Computed values

When LiScMo$_{2}$O$_{8}$ [P$\bar{3}$m1] is calculated with r²SCAN, the r2SCAN band gap before spin-orbit correction is 4.11 eV. We ran r²SCAN on Y$_{6}$ZnSi$_{2}$S$_{14}$ [P3] and found that its shear elastic modulus is 33.5 GPa, its modulus of elasticity is 86.8 GPa, its transverse contraction ratio is 0.30, its mass per unit volume is 3.84 g/cm^3, its bulk modulus is 69.9 GPa and its universal anisotropic index is 0.96. When Y6ZnSi2S14 (hexagonal, P63) is measured, the density is 3.902 g/cm³ (single crystal, calculated from X-ray cell). We ran r²SCAN on Cs$_{2}$PbF$_{5}$ [Immm] and found that its T$_{lum}$ (film thickness 10 nm) is 99 %, its spectral width of the hyperbolic regime is 1.35 eV and its ⟨ε$_{2}$^inter⟩ (800–2500 nm) is 0.00. When Bi$_{2}$Cu(SeO$_{3}$)$_{4}$ [P2$_{1}$/c] is calculated with r²SCAN+U, the minimum selenium–oxygen bond distance d$_{min}$ is 1.68 Å, the minimum copper–oxygen bond distance d$_{min}$ is 1.94 Å and the minimum bismuth–oxygen bond distance d$_{min}$ is 2.24 Å. We ran r²SCAN on Li2AgBi [F-43m] and found that its mean net atomic charge of Li from Bader analysis is 0.88 e, its mean net atomic charge of Ag from Bader analysis is -0.55 e and its mean net atomic charge of Bi from Bader analysis is -1.20 e. We ran r²SCAN on YScAu$_{2}$Ga$_{2}$ [P$\bar{3}$m1] and found that its intraband plasma frequency is 4.34 eV, its rms electron group velocity at E$_{F}$ is 6.49 ×10⁵ m/s, its λ × ρ$_{0}$ is 18.1 ×10⁻¹⁶ Ω m², its ω$_{p}$,min is 4.18 eV, its largest intraband plasma frequency is 4.42 eV and its figure of merit ρλ along the optimal transport axis is 16.4 ×10⁻¹⁶ Ω m². We ran r²SCAN on Li$_{3}$ErY$_{2}$Se$_{6}$ [C2/m] and found that its minimum erbium–selenium bond distance d$_{min}$ is 2.83 Å, its minimum lithium–selenium bond distance d$_{min}$ is 2.83 Å and its minimum yttrium–selenium bond distance d$_{min}$ is 2.86 Å. When La$_{2}$ScPt$_{3}$Ge$_{4}$ [P$\bar{4}$m2] is calculated with r²SCAN, the platinum 5d occupation number per atom is 8.9, the normalized first moment of the occupied Pt 5d projected density of states about E$_{F}$ is -3.78 eV, the germanium 4s occupation number per atom is 1.4, the normalized first moment of the occupied Ge 4s projected density of states about E$_{F}$ is -8.81 eV, the germanium 4p occupation number per atom is 2.9 and the normalized first moment of the occupied Ge 4p projected density of states about E$_{F}$ is -3.17 eV. When Sr$_{2}$NiIrO$_{6}$ [Fm$\bar{3}$m] is calculated with r²SCAN+U, the mean Ni spin moment together with the spin it induces in its surroundings is 2 μB and the mean Ir spin moment together with the spin it induces in its surroundings is 3 μB. When CaFe$_{2}$Al$_{10}$ [Cmcm] is calculated with r²SCAN, the magnetic moment at the Fe site is 1.15 μB. We ran r²SCAN on Y$_{6}$AgGe$_{2}$S$_{14}$ [P1] and found that its ΔE$_{f}$ is -1.67 eV atom⁻¹. We ran r²SCAN on MgNi$_{3}$In$_{2}$ [Cmmm] and found that its imaginary dielectric function ε$_{2}$ (interband only) at 0.5 eV is 43, its imaginary dielectric function ε$_{2}$ (interband only) at 0.75 eV is 21, its imaginary dielectric function ε$_{2}$ (interband only) at 1 eV is 11, its imaginary dielectric function ε$_{2}$ (interband only) at 1.25 eV is 10, its imaginary dielectric function ε$_{2}$ (interband only) at 1.5 eV is 10 and its imaginary dielectric function ε$_{2}$ (interband only) at 2 eV is 8.8. When BaS$_{2}$ [Immm] is calculated with r²SCAN+rVV10, the barium 5p occupation number per atom is 6.0, the DOS-weighted average of E − E$_{VBM}$ over occupied Ba 5p states is -12.57 eV, the sulfur 3p occupation number per atom is 4.8 and the DOS-weighted average of E − E$_{VBM}$ over occupied S 3p states is -2.70 eV. When GaVO$_{3}$ [Pnma] is calculated with r²SCAN+U, the B/G is 2.16, the longitudinal wave velocity is 7.59 km/s, the shear-wave speed c$_{s}$ is 4.06 km/s, the mean sound velocity v$_{m}$ is 4.54 km/s, the Debye temperature is 628 K and the amorphous limit of the lattice thermal conductivity is 1.9 W/m·K. We ran r²SCAN on CaCoNb2N4 [Cmcm] and found that its average volume per atom is 11.2 Å^3/atom. We ran r²SCAN+U on FeP$_{3}$O$_{9}$ [P2$_{1}$2$_{1}$2$_{1}$] and found that its ΔE$_{f}$ is -2.29 eV atom⁻¹. We ran r²SCAN on Ba$_{3}$Sc$_{2}$TeO$_{9}$ [P6$_{3}$mc] and found that its energy offset between the first and second valence bands is 0.00 eV. We ran r²SCAN on YNbNi$_{2}$Sn$_{2}$ [Pmn2$_{1}$] and found that its energy above hull (E$_{hull}$) is 0.0 meV/atom, its atomization energy per atom is 4.96 eV atom⁻¹, its mass per unit volume is 7.64 g/cm^3 and its SOC-corrected formation energy is -0.562 eV atom⁻¹. We ran r²SCAN+rVV10 shifted to the HSE06 gap on Ba4NpS6 [R-3c] and found that its RI at 589 nm (polarization ⊥ c) is 2.29 and its refractive index n in the crystallographic c direction at λ = 589 nm is 2.32. We ran r²SCAN on Li$_{2}$TlTaS$_{4}$ [I$\bar{4}$2m] and found that its energy offset between the first and second valence bands is 0.67 eV. We ran r²SCAN on Remeika phase La$_{3}$Co$_{4}$Sn$_{13}$ and found that its mean net atomic charge of La from Bader analysis is 1.41 e, its mean net atomic charge of Co from Bader analysis is -0.53 e and its mean net atomic charge of Sn from Bader analysis is -0.16 e. When Sc2ZrIr [Pnma] is calculated with r²SCAN, the mean net atomic charge of Sc from Bader analysis is 1.37 e, the mean net atomic charge of Zr from Bader analysis is 0.52 e and the mean net atomic charge of Ir from Bader analysis is -3.25 e. When Mg$_{4}$Ir$_{2}$GeSi [P$\bar{6}$m2] is calculated with r²SCAN, the bulk modulus is 114 GPa. We ran r²SCAN+rVV10 on Zn$_{3}$PAt$_{3}$ [Pm] and found that its mean net atomic charge of Zn from Bader analysis is 0.65 e, its mean net atomic charge of P from Bader analysis is -0.85 e and its mean net atomic charge of At from Bader analysis is -0.37 e. We ran r²SCAN on CaPtAgGa$_{2}$ [P4/nmm] and found that its shear elastic modulus is 21.0 GPa, its modulus of elasticity is 58.3 GPa, its transverse contraction ratio is 0.39, its mass per unit volume is 8.16 g/cm^3, its bulk modulus is 86.4 GPa and its universal anisotropic index is 0.81. We ran r²SCAN on Ba$_{2}$MnS$_{3}$F$_{2}$ [Pnma] and found that its elastic constant C$_{44}$ is 9.1 GPa, its elastic constant C$_{55}$ is 20.1 GPa and its elastic constant C$_{66}$ is 3.6 GPa. When BaHgPaCl$_{6}$ [P$\bar{3}$1c] is calculated with r²SCAN+rVV10, the mean Bader atomic volume of barium is 29.2 Å³, the mean Bader atomic volume of mercury is 44.6 Å³, the mean Bader atomic volume of protactinium is 19.8 Å³ and the mean Bader atomic volume of chlorine is 35.9 Å³. When Ta$_{4}$C$_{3}$ [C2/m] is calculated with r²SCAN, the elastic constant C$_{11}$ is 510 GPa, the elastic constant C$_{12}$ is 178 GPa, the elastic constant C$_{13}$ is 194 GPa, the elastic constant C$_{22}$ is 524 GPa, the elastic constant C$_{23}$ is 168 GPa and the elastic constant C$_{33}$ is 520 GPa. We ran r²SCAN on LaYInSn [Amm2] and found that its bulk modulus is 60 GPa. We ran r²SCAN on La$_{8}$NiRuRh$_{2}$ [P2/m] and found that its lanthanum 5d occupation number per atom is 2.1, its normalized first moment of the occupied La 5d projected density of states about E$_{F}$ is -1.79 eV, its lanthanum 4f occupation number per atom is 0.2, its normalized first moment of the occupied La 4f projected density of states about E$_{F}$ is -2.00 eV, its nickel 3d occupation number per atom is 8.8 and its normalized first moment of the occupied Ni 3d projected density of states about E$_{F}$ is -2.34 eV. When Hf$_{2}$WSi$_{2}$ [P4/mbm] is calculated with r²SCAN, the shortest Si–Si bond length is 2.40 Å, the minimum tungsten–silicon bond distance d$_{min}$ is 2.61 Å and the minimum hafnium–silicon bond distance d$_{min}$ is 2.64 Å. We ran r²SCAN on Mn$_{2}$VTe$_{4}$ [C2/m] and found that its tellurium 5p occupation number per atom is 4.6 and its normalized first moment of the occupied Te 5p projected density of states about E$_{F}$ is -3.10 eV.